Formula; Case; Theory; Remark; min. E_seg, E(most stable segregation site) − E(most stable site in bulk Cu) [eV]
H at the Σ11 STGB (boundary plane (113), tilt axis [1-10]) in fcc Cu; with 1.18 solute atoms per square nanometre; RPBE; the same calculation in r2SCAN missed its lab check; -0.08